Calculated properties

| crystal | space group | functional | wavenumber of the lowest-lying optical phonon at the Brillouin zone centre (negative if imaginary) [cm-1] |
|---|---|---|---|
| TiMo2N | P4/nmm | PET-OMAD-S (machine-learned potential) | 105.0 |